{"formula": "Ba2Ta5O9", "sg": "P4/mmm", "xc": "r²SCAN", "magnetic moment [μB/atom]": 0.00}
{"formula": "ThMo2Si2C", "sg": "P4/mmm", "xc": "r²SCAN", "magnetic moment [μB/atom]": 0.00}
{"formula": "Rb6PdGe2", "sg": "R-3m", "xc": "PBEsol", "magnetic moment [μB/atom]": 0.00}
{"formula": "Pt5Si2", "sg": "C2/c", "xc": "r²SCAN", "magnetic moment [μB/atom]": 0.00}
{"formula": "stannite Cu2HgGeTe4", "sg": "I-42m", "xc": "r²SCANh", "magnetic moment [μB/atom]": 0.00}
{"formula": "ScInO3", "sg": "R3c", "xc": "HSE06", "magnetic moment [μB/atom]": 0.00}
{"formula": "Sr2Sb", "sg": "I4/mmm", "xc": "r²SCAN+rVV10", "magnetic moment [μB/atom]": 0.00}
{"formula": "TbNiB4", "sg": "I4/mmm", "xc": "r²SCAN", "remark": "4f moments left out", "magnetic moment [μB/atom]": 0.00}
{"formula": "GeSbTe2Se", "sg": "Cmc21", "xc": "r²SCAN+rVV10", "magnetic moment [μB/atom]": 0.00}
{"formula": "Sr7Mg16RhP16", "sg": "Cm", "xc": "PBEsol", "remark": "the magnetic order is undecided", "magnetic moment [μB/atom]": 0.02}
{"formula": "LiInTeSe", "sg": "Cc", "xc": "r²SCAN+rVV10", "magnetic moment [μB/atom]": 0.00}
{"formula": "Pr3Si2", "sg": "P4/mbm", "xc": "r²SCAN", "remark": "4f moments left out", "magnetic moment [μB/atom]": 0.15}
{"formula": "BiSbTe3", "sg": "P2/m", "xc": "r²SCAN+rVV10", "magnetic moment [μB/atom]": 0.00}
{"formula": "Pt (platinum)", "sg": "Fm-3m", "xc": "r²SCAN", "magnetic moment [μB/atom]": 0.00}
{"formula": "CuUF6", "sg": "R-3", "xc": "r²SCAN+rVV10", "magnetic moment [μB/atom]": 0.12}
{"formula": "Bi8Rh8O27", "sg": "R3m", "xc": "r²SCAN", "magnetic moment [μB/atom]": 0.00}